First-principles data

## Sc2ZrSe4 in C2/m
r²SCAN results
K_0: 67 GPa

## CeTh3S8 in I4/mmm
HSE06 results
calculated min. direct gap: 1.78 eV
calculated E_g (with SOC): 1.70 eV
calculated E_g^dir (with SOC): 1.72 eV

## InWO4 in P21/c
r²SCAN+U results
CBM effective mass: 1.50 mₑ

## ScTi2Co3 in P4/mmm
r²SCAN results
average volume per atom: 14 A^3/atom

## Ba3YIr2O9 in P-3m1
r²SCAN results
orbital-resolved DOS at E_F for Ba 5d (eV⁻¹ per Ba atom): 0.045
orbital-resolved DOS at E_F for Y 4d (eV⁻¹ per Y atom): 0.029
orbital-resolved DOS at E_F for Ir 5d (eV⁻¹ per Ir atom): 0.88
orbital-resolved DOS at E_F for O 2p (eV⁻¹ per O atom): 0.13

## BaMnBr6 in C2/c
r²SCAN+U+rVV10 results
hole mass along the b-axis: 1.4 mₑ
effective mass of holes in the a direction: 1.8 mₑ

## C2H11N2O4P in P21/c
HSE06 results
calculated min. direct gap: 6.87 eV
calculated E_g (with SOC): 6.84 eV

## Li8TcO6 in R-3
r²SCAN results
CBM effective mass: 7.60 mₑ

## CuScS2 in P2/m
r²SCAN results
elastic constant C11: 150 GPa
elastic constant C12: 53.4 GPa
elastic constant C13: 41.4 GPa
elastic constant C22: 165 GPa
elastic constant C23: 44.5 GPa
elastic constant C33: 141 GPa

## AlSiCN in P3m1
r²SCAN shifted to the HSE06 gap results
n_o(589 nm): 2.31
index of refraction along c at a wavelength of 589 nm: 2.32

## Co4GaAl3 in Pmmm
r²SCAN results
(ρλ)_max (worst transport axis): 26.2 ×10⁻¹⁶ Ω m²
spin polarization of the current: 0.0 %

## Ti5Mn4 in P-3m1
r²SCAN results
⟨V_Bader⟩(Ti): 11.9 Å³
⟨V_Bader⟩(Mn): 18.4 Å³

## C13H12CrO5 in P-1
r²SCAN+SOC results
spin splitting of the valence band: 0.00 meV
linear-in-k valence-band spin-splitting parameter: 0.00 eV Å
SOC-induced conduction-band spin splitting: 0.00 meV
conduction-band spin-splitting coefficient α: 0.00 eV Å

## Ti4AsN2S in P-6m2
r²SCAN results
K_0: 192 GPa

## LaPtCuSn2 in I-4m2, Sn-119 Moessbauer spectrometry
r²SCAN results
δ_IS (Sn, rel. to CaSnO3 or SnO2): 1.68 mm/s
Mössbauer quadrupole splitting of tin: -0.84 mm/s
tin electric field gradient (V_zz): 9.80 ×10²¹ V/m²
tin electric field gradient (EFG) asymmetry parameter: 0.49

## Y2ON in C2/c
r²SCAN results
Drude plasma frequency: 5.43 eV
root mean square (RMS) electron velocity on the Fermi surface: 8.45 ×10⁵ m/s
product of electrical resistivity ρ and carrier mean free path λ: 14.5 ×10⁻¹⁶ Ω m²
ω_p,min: 5.13 eV
largest principal value of ω_p: 5.64 eV
ρλ product along the best axis: 13.7 ×10⁻¹⁶ Ω m²